First-principles data

Task: estimate the r2SCAN+rVV10 result for cation–anion codoped Pca2₁ ZrO2 (Al on 3.12% of cation sites, H on 1.56% of anion sites) (unstressed, disorder represented by a single Zr31AlO63H quasirandom cell).
Answer: effective coordination number of H 2.9 and mean bond length of H 2.063 Å